Calculated properties

gaseous SiCl2(OtBu), name: (tert-butoxo)dichlorosilicon by ωB97M-V//ωB97X-D3(BJ) → Si 3s character of the excess-electron orbital in the relaxed anion 33 %, Si 3p character of the excess-electron orbital in the relaxed anion 31 %, Cl 3p character of the excess-electron orbital in the relaxed anion 28 %, excess-electron orbital RMS radius (optimised anion) 2.0 Å
gaseous SiOCl2, name: dichlorooxosilicon by ωB97M-V//ωB97X-D3(BJ) → Si 3s character of the excess-electron orbital in the relaxed anion 28 %, Si 3p character of the excess-electron orbital in the relaxed anion 24 %, Cl 3p character of the excess-electron orbital in the relaxed anion 21 %, O 2p character of the excess-electron orbital in the relaxed anion 19 %, fraction of the relaxed anion's excess-electron orbital outside the occupied free-atom shells 7 %, excess-electron orbital RMS radius (optimised anion) 1.9 Å
gaseous SiF2(OSiMe3), name: difluoro(trimethylsiloxo)silicon by ωB97M-V//ωB97X-D3(BJ) → Si 3s character of the excess-electron orbital in the relaxed anion 40 %, Si 3p character of the excess-electron orbital in the relaxed anion 38 %, F 2p character of the excess-electron orbital in the relaxed anion 13 %, O 2p character of the excess-electron orbital in the relaxed anion 4 %, excess-electron orbital RMS radius (optimised anion) 1.7 Å
gaseous SiF2(OMe), name: difluoro(methoxo)silicon by ωB97M-V//ωB97X-D3(BJ) → Si 3s character of the excess-electron orbital in the relaxed anion 40 %, Si 3p character of the excess-electron orbital in the relaxed anion 36 %, F 2p character of the excess-electron orbital in the relaxed anion 13 %, fraction of the relaxed anion's excess-electron orbital outside the occupied free-atom shells 4 %, excess-electron orbital RMS radius (optimised anion) 1.6 Å